Q: What does PBE+D3 give for an atomically thin sheet of Sn2MgO3 in C2/m, no. 12 (1 layer)?
A: The electron affinity is 2.09 eV.

Task: estimate the PBEsol+D3 result for ZnMgNF in P-6m2, no. 187 (remark: doubtful: it includes the strain energy of another functional's geometry).
Answer: energy of formation -1.31 eV per atom

Task: estimate the PBEsol result for the (001) surface of Fe2Mn in Fmmm, no. 69 (5.9 Å film).
Answer: surface energy 2.96 J/m²

Q: What does PBE give for a neutral oxygen vacancy (Vac_{O}) (next to 3 Lu and 1 V) in VFeLuO4 in R3m, no. 160 (28-atom cell) (remark: doubtful)?
A: The density of states within about 0.4 eV of the Fermi level is 0.746 states/eV per atom.

Task: estimate the LDA result for the (11-20) surface of AgNaClBr in R3m, no. 160 (8.1 Å film).
Answer: electron affinity 3.30 eV

Q: What does PET-OMat-S (machine-learned potential) give for the (010) surface of MnMo in Cmmm, no. 65 (8.5 Å film)?
A: The surface energy is 2.55 J/m².

Task: estimate the PBEsol result for a neutral silicon vacancy (VSi) (site 6 of 8) in Ti4ZrHf3Si8 in Pm, no. 6 (32-atom cell, from the pure elements).
Answer: defect formation energy 2.81 eV

Task: estimate the PET-OMat-S (machine-learned potential) result for the (001) surface of Co3B in Pnma, no. 62 (8.7 Å film).
Answer: surface energy 2.67 J/m²

Task: estimate the LDA result for CsCl-type LiHg in Pm-3m.
Answer: density of states within about 0.2 eV of the Fermi level 0.283 states/eV per atom and mean Fermi velocity 12.58 10⁵ m/s

Q: What does PBE+D3(BJ) give for Sn substituting for Sb (site 3 of 3) in BiSb3Se2Te4 in Cm (1 in 9)?
A: The lattice constant a is 7.295 Å, the lattice constant b is 4.204 Å, the lattice constant c is 19.72 Å, the mean distance from the doped site to its 6 nearest neighbours is 3.072 Å and the change in volume per atom is -0.302 %.

Task: estimate the r2SCAN result for the (11-20) surface of InGaPSb in P3m1 (6.3 Å film).
Answer: ionization potential 5.29 eV

Q: What does RPBE give for the (10-10) surface of Fe2Cr in P-3m1, no. 164 (13.7 Å film) (remark: doubtful)?
A: The calculated band gap is 0.00 eV.